K$_3$NaAg$_8$S$_6$ in Cm; DFT (PBEsol); energy of mixing from K2Ag4S3 and Na2Ag4S3 in the C2/m structure 6.69 meV/atom